DFT results

Q: What does VASP (PBE) give for the NV⁻ center in 3C-SiC with Ge at the cap site and Sn at the back site under (−1, −1, +0.5)% strain?
A: The zero-field splitting D is 1579 MHz, the contact coupling a of ¹³C at C1 is 69.7 MHz and the dipolar coupling b of ¹³C at C1 is 21.6 MHz.

Q: What does our DFT code (PBE, 216 sites) give for NV⁻ in diamond at (+2, +2, −2)% strain?
A: The zero-field splitting D is 1973 MHz, the rhombic splitting E is 0.261 MHz, the contact coupling a of ¹³C at C1 is 109 MHz and the dipolar coupling b of ¹³C at C1 is 26.0 MHz.

Q: What does VASP (PBE) give for NV⁻ in 3C-SiC with cap Ge and side C at (−2, −2, 0)% strain?
A: The zero-field splitting D is 1699 MHz, the rhombic splitting E is 562 MHz, the contact coupling a of ¹³C at C1 is 45.9 MHz and the dipolar coupling b of ¹³C at C1 is 29.7 MHz.